{"formula": "(Zn, Ta)-codoped w-AlN with Zn on 33.3% and Ta on 16.7% of cation sites", "case": "stress-free, one quasi-random Al24Zn16Ta8N48 cell, single domain", "xc": "DFT-PBEsol", "remark": "not checked against measurements; linear only in small strains", "elastic constant C11 [GPa]": 279, "elastic constant C12 [GPa]": 131, "elastic constant C13 [GPa]": 116, "elastic constant C33 [GPa]": 214, "elastic constant C44 [GPa]": 75}
{"formula": "wurtzite AlN with B on 8.33% of the cation sites", "case": "stress-free, one quasi-random Al44B4N48 cell, single domain", "xc": "DFT-PBEsol", "remark": "not checked against measurements", "elastic constant C11 [GPa]": 395, "elastic constant C12 [GPa]": 140, "elastic constant C13 [GPa]": 112, "elastic constant C33 [GPa]": 367, "elastic constant C44 [GPa]": 117}
{"formula": "Hf₀.₅Zr₀.₅O₂:Gd (Pca2₁, 6.25% cation-site substitution, 1.56% of O sites vacant for charge balance)", "case": "(111) film at -2% biaxial strain, one quasi-random Hf15Zr15Gd2O63 cell, single domain, axis 1 the long one and 3 along the polarization as counted from fluorite", "xc": "r2SCAN+rVV10", "remark": "not checked against measurements", "elastic constant C11 [GPa]": 411, "elastic constant C22 [GPa]": 394, "elastic constant C33 [GPa]": 381, "elastic constant C23 [GPa]": 134, "elastic constant C13 [GPa]": 139, "elastic constant C12 [GPa]": 175}
{"formula": "wz-Al₀.₇₅Sc₀.₂₅N with O impurities on 6.25% of anion lattice sites, compensated by vacancies on 2.08% of cation lattice sites", "case": "(0001) film at -1% biaxial strain, one quasi-random Al35Sc12N45O3 cell, single domain", "xc": "r2SCAN+rVV10", "remark": "not checked against measurements", "elastic constant C11 [GPa]": 328, "elastic constant C12 [GPa]": 155, "elastic constant C13 [GPa]": 123, "elastic constant C33 [GPa]": 275, "elastic constant C44 [GPa]": 94}
{"formula": "HfO₂:In (Pca2₁, 6.25% cation-site substitution, 1.56% of O sites vacant for charge balance)", "case": "(001) film at +2% biaxial strain, one quasi-random Hf30In2O63 cell, single domain, axis 1 the long one and 3 along the polarization as counted from fluorite", "xc": "DFT (LDA)", "remark": "not checked against measurements", "elastic constant C11 [GPa]": 318, "elastic constant C22 [GPa]": 380, "elastic constant C33 [GPa]": 366, "elastic constant C23 [GPa]": 121, "elastic constant C13 [GPa]": 102, "elastic constant C12 [GPa]": 111}
{"formula": "wurtzite AlN carrying Zn on the cation sublattice at 2.08% site occupancy and O on the anion sublattice at 2.08% site occupancy", "case": "stress-free, one quasi-random Al47ZnN47O cell, single domain", "xc": "DFT (LDA)", "remark": "not checked against measurements", "elastic constant C11 [GPa]": 390, "elastic constant C12 [GPa]": 142, "elastic constant C13 [GPa]": 112, "elastic constant C33 [GPa]": 368, "elastic constant C44 [GPa]": 113}
{"formula": "Hf₀.₅Zr₀.₅O₂:Sr (Pca2₁, 3.12% cation-site substitution, 1.56% of O sites vacant for charge balance)", "case": "(001) film at -1% biaxial strain, one quasi-random Zr16Hf15SrO63 cell, single domain, axis 1 the long one and 3 along the polarization as counted from fluorite", "xc": "r2SCAN+rVV10", "remark": "not checked against measurements", "elastic constant C11 [GPa]": 410, "elastic constant C22 [GPa]": 380, "elastic constant C33 [GPa]": 387, "elastic constant C23 [GPa]": 131, "elastic constant C13 [GPa]": 128, "elastic constant C12 [GPa]": 170}
{"formula": "wurtzite Al₀.₆₇Sc₀.₃₃N carrying Mg on the cation sublattice at 4.17% site occupancy and O on the anion sublattice at 4.17% site occupancy", "case": "stress-free, one quasi-random Al30Sc16Mg2N46O2 cell, single domain", "xc": "DFT-PBEsol", "remark": "not checked against measurements", "elastic constant C11 [GPa]": 289, "elastic constant C12 [GPa]": 150, "elastic constant C13 [GPa]": 132, "elastic constant C33 [GPa]": 161, "elastic constant C44 [GPa]": 99}
{"formula": "HfO₂:Eu (Pca2₁, 12.5% cation-site substitution, 3.12% of O sites vacant for charge balance)", "case": "stress-free, one quasi-random Hf28Eu4O62 cell, single domain, axis 1 the long one and 3 along the polarization as counted from fluorite", "xc": "DFT (LDA)", "remark": "not checked against measurements", "elastic constant C11 [GPa]": 352, "elastic constant C22 [GPa]": 386, "elastic constant C33 [GPa]": 387, "elastic constant C23 [GPa]": 140, "elastic constant C13 [GPa]": 131, "elastic constant C12 [GPa]": 158}
{"formula": "polar orthorhombic ZrO₂ (space group Pca2₁)", "case": "(101) film at -2% biaxial strain, single domain, axis 1 the long one and 3 along the polarization as counted from fluorite", "xc": "r2SCAN+rVV10", "remark": "not checked against measurements", "elastic constant C11 [GPa]": 419, "elastic constant C22 [GPa]": 374, "elastic constant C33 [GPa]": 372, "elastic constant C23 [GPa]": 129, "elastic constant C13 [GPa]": 127, "elastic constant C12 [GPa]": 179}
{"formula": "Hf-doped wurtzite Al₀.₇₅Sc₀.₂₅N with Hf on 6.25% of cation sites and charge-compensating vacancies on 2.08% of cation sites", "case": "(0001) film at -1% biaxial strain, one quasi-random Al32Sc12Hf3N48 cell, single domain", "xc": "r2SCAN+rVV10", "remark": "not checked against measurements", "elastic constant C11 [GPa]": 314, "elastic constant C12 [GPa]": 162, "elastic constant C13 [GPa]": 129, "elastic constant C33 [GPa]": 233, "elastic constant C44 [GPa]": 100}
{"formula": "indium-doped wurtzite Al₀.₈₃Sc₀.₁₇N (12.5% of cation sites)", "case": "stress-free, one quasi-random Al34Sc8In6N48 cell, single domain", "xc": "DFT-PBEsol", "remark": "not checked against measurements", "elastic constant C11 [GPa]": 304, "elastic constant C12 [GPa]": 137, "elastic constant C13 [GPa]": 119, "elastic constant C33 [GPa]": 260, "elastic constant C44 [GPa]": 88}